PdAuF6 (P-1); DFT (r2SCAN); elastic constant (C45) -9.1 GPa; elastic constant (C46) -5.5 GPa; elastic constant (C56) -8.2 GPa
LaRhF6 (Fm-3m); DFT (r2SCAN); energy of formation -3.06 eV per atom
TiVO4 (Cmmm); r2SCAN+U; elastic constant (C44) 127 GPa; elastic constant (C55) 146 GPa; elastic constant (C66) 56.4 GPa
Sr3AuZn (Pmmn); DFT (r2SCAN); interband ε2 (0.5 eV) 78; interband ε2 (0.75 eV) 44; interband ε2 (1 eV) 32; interband ε2 (1.25 eV) 17; interband ε2 (1.5 eV) 11; interband ε2 (2 eV) 5.2
KCuPO4·H2O (P21/c); DFT (r2SCAN); electron density of states mass 8.7 m_e; effective density of conduction states at 300 K 6.5e+20 per cm³; distance to the next conduction band of its spin 0.00 eV; hole mass 18 m_e; hole density of states mass 15 m_e; effective density of valence states at 300 K 1.4e+21 per cm³
ordered Hf0.5Zr0.5CoIrZn (P-4m2); DFT (r2SCAN); energy of formation -0.51 eV per atom
RhPt2 (P-3m1); DFT (r2SCAN); interband ε2 (3 eV) 13; interband ε2 (5 eV) 4.4
V2Sb (I4/mmm); DFT (r2SCAN); electrons per atom (filled shells, V 3d) 3.9; band centre from the Fermi level (filled shells, V 3d) -1.53 eV; electrons per atom (filled shells, Sb 5s) 1.6; band centre from the Fermi level (filled shells, Sb 5s) -9.96 eV; electrons per atom (filled shells, Sb 5p) 3.9; band centre from the Fermi level (filled shells, Sb 5p) -3.34 eV